Simulation summary

| Compound | Space group | Case | Theory | Remark | Result | lab value |
|---|---|---|---|---|---|---|
| WZ AlAs | - | - | PET-OMAD-S+D3(BJ) (machine-learned potential) | - | Hill-averaged shear modulus G_H 33.66 GPa; Young's modulus (Voigt–Reuss–Hill average) 87.08 GPa; elastic constant C11 119.1 GPa; elastic constant C12 53.78 GPa; elastic constant C13 35.36 GPa; elastic constant C33 145.3 GPa | AlAs (F-43m): shear modulus = 44 GPa, Young's modulus = 116 GPa |
| InGaAl4As6 | P3m1 | - | PET-OMat-S (machine-learned potential) | without LO-TO splitting | maximum zone-center phonon frequency (no LO-TO splitting) 369 cm⁻¹ | - |
| Nb4BPTe2 | P-3m1 | +1.5% biaxial strain in the (0001) plane | PBEsol | - | theoretical bandgap energy 0.00 eV | - |
| SrAu5 | P6/mmm | - | r²SCAN | - | DOS at E_F 0.339 states/eV per atom | - |